According to DFT (PBE), Sc$_4$InN$_5$ (#139) (under biaxial strain of -0.75% in the (001) plane) has an average volume per atom of 11.7 Å³/atom.